First-principles data

Formula	Theory	Remark	Thermochemical threshold E_th(0 K) [eV]
gas-phase ion-pair dissociation e⁻ + SOCl2 → SCl2⁺ + O⁻ + e⁻	ωB97M-V//ωB97X-D3(BJ)	not checked against measurements	12.27